Simulation summary

Al₃InP₂Sb₂ (112̄0) (space group R3m), 6.3 Å thick / hybrid DFT (HSE06) / surface energy 0.7 J/m2